Calculated properties

amorphous Si3N4 with 4.3 NH2 and 4.3 NH per nm², reaction [C4H10O3Si]H* + Ru(EtCp)2 → [C4H10O3Si]Ru(EtCp)* + EtCpH (Ru(EtCp)2 = bis(ethylcyclopentadienyl)ruthenium) at a full inhibitor layer of butyltrihydroxysilane (bound by Si(nBu)(OH)3 + NH2* → SiC4H11O3* + NH3; 3.4 per nm²), 1.16 nm² cell, gas at 10 Pa by transition-state theory on rev-vdW-DF2//r²SCAN+rVV10 (remark: not checked against measurements; its edge-sharing tetrahedra may be unusually reactive; one patch of a glass that a learned potential made; the slab has a lower form; with estimated vibrations) → log10 of the rate constant of desorption of the gaseous product in s⁻¹ (250 °C) 12.1
pristine (100) surface of TiN, reaction [C4H9S]* + Mo(MeCp)(CO)2(NO) → [C4H9S]Mo(MeCp)(CO)(NO)* + CO (Mo(MeCp)(CO)2(NO) = dicarbonyl(methylcyclopentadienyl)(nitrosyl)molybdenum) at a full inhibitor layer of butanethiol (bound by BuSH → C4H9S* + ½ H2; 5.6 per nm²), 1.78 nm² cell, gas at 10 Pa by transition-state theory on optB88-vdW//r²SCAN+rVV10 (remark: not checked against measurements; from a constrained structure, not a true saddle; the reference layer relaxed to a lower form; with estimated vibrations) → Arrhenius activation energy of the reaction from the adsorbed state (250 °C) 4.35 eV, log10 of the rate constant of the reaction from the adsorbed state in s⁻¹ (250 °C) -31.5